DFT results

## Mn2As (P4/nmm), +1% uniaxial strain along [100]
LDA results
density of states within about 0.2 eV of the Fermi level: 0.982 states/eV per atom
spin polarisation near the Fermi level: -33.84 %
largest spin moment on one atom: 3.176 μB
observed: unstrained Mn2As (P4/nmm): ordered moment 3.7 μB (for Mn, site I, neutron diffraction)